Calculated properties

* Nb2Co (I4/mmm): HSE calculated band gap 0.00 eV
* C3Si7 (Imm2, #44): LDA density of states within about 0.2 eV of the Fermi level 0.165 states/eV per atom
* ZrAuGa (P-6m2, #187): rev-vdW-DF2 volume 18.4 Å³ per atom
* HfV3Si2C2 (P3m1): HSE calculated band gap 0.00 eV
* MnCoF6 (R-3): PET-OMat-S (machine-learned potential) (remark: not the ground state) lowest optical phonon at the zone centre (negative if imaginary) 113.4 cm⁻¹
* KHI2 (I4/mcm, #140): PBEsol+D3(BJ) elastic constant C13 8.41 GPa, elastic constant C33 16.95 GPa, elastic constant C44 4.46 GPa, Poisson's ratio (Hill average) 0.290, longitudinal speed of sound in a polycrystal 2.490 km/s, transverse speed of sound in a polycrystal 1.355 km/s
* KAuS (Pnma, #62): r²SCAN static permittivity 7.0
* Cd2MnI6 (P-31m, #162), constrained to the Ca2MnI6 lattice: HISS net moment 0.56 μB per atom